Computed values

Cu2Ga2Te3Se (C2) | r2SCAN+rVV10 and r2SCAN | elastic modulus c46: -0.3 GPa
GaFe₂AgTe₄ (I-42m) | r2SCAN+rVV10 and PBEsol+U | elastic modulus c11: 60.8 GPa | elastic modulus c12: 45.9 GPa | elastic modulus c13: 42.3 GPa | elastic modulus c33: 63.4 GPa | elastic modulus c44: 22.2 GPa | elastic modulus c66: 21.8 GPa
NaCa₄B₃O₉ (Ama2) | r2SCAN meta-GGA | elastic modulus c11: 186 GPa | elastic modulus c12: 68.5 GPa | elastic modulus c13: 71.6 GPa | elastic modulus c22: 137 GPa | elastic modulus c23: 52.7 GPa | elastic modulus c33: 185 GPa
NaAg(NO2)2 (Fdd2) | r2SCAN meta-GGA | elastic modulus c11: 21.9 GPa | elastic modulus c12: 22.2 GPa | elastic modulus c13: 15.0 GPa | elastic modulus c22: 52.5 GPa | elastic modulus c23: 20.4 GPa | elastic modulus c33: 92.9 GPa
SnGa₄S₇ (Pc) | r2SCAN meta-GGA | elastic modulus c11: 86.2 GPa | elastic modulus c12: 18.1 GPa | elastic modulus c13: 11.5 GPa | elastic modulus c22: 64.5 GPa | elastic modulus c23: 15.2 GPa | elastic modulus c33: 71.9 GPa
SnMg₃SrN₄ (Cm) | r2SCAN meta-GGA | elastic modulus c11: 163 GPa | elastic modulus c12: 58.2 GPa | elastic modulus c13: 94.1 GPa | elastic modulus c22: 218 GPa | elastic modulus c23: 59.0 GPa | elastic modulus c33: 158 GPa
Zn₂Si₂SbAs₃ (C2) | r2SCAN meta-GGA | elastic modulus c46: 0.7 GPa
Al₆Ca₅O₁₄ (Cmc2₁) | r2SCAN meta-GGA | elastic modulus c44: 56.8 GPa | elastic modulus c55: 25.2 GPa | elastic modulus c66: 47.3 GPa
ordered Cd₀.₂₅Zn₀.₇₅Te (P-43m) | r2SCAN+rVV10 and r2SCAN | elastic modulus c11: 67.4 GPa | elastic modulus c12: 40.6 GPa | elastic modulus c44: 28.4 GPa
Li2SiO3 (Cmc21) | r2SCAN meta-GGA | elastic modulus c11: 159 GPa | elastic modulus c12: 47.2 GPa | elastic modulus c13: 48.0 GPa | elastic modulus c22: 141 GPa | elastic modulus c23: 47.0 GPa | elastic modulus c33: 157 GPa
Cr₄CoMgO₈ (I-4m2) | r2SCAN+U and HSE06 | elastic modulus c11: 315 GPa | elastic modulus c12: 114 GPa | elastic modulus c13: 155 GPa | elastic modulus c33: 257 GPa | elastic modulus c44: 93.6 GPa | elastic modulus c66: 54.7 GPa
Ga₃LaCaOS₆ (P2₁) | r2SCAN meta-GGA | elastic modulus c11: 110 GPa | elastic modulus c12: 33.0 GPa | elastic modulus c13: 32.3 GPa | elastic modulus c22: 109 GPa | elastic modulus c23: 48.0 GPa | elastic modulus c33: 107 GPa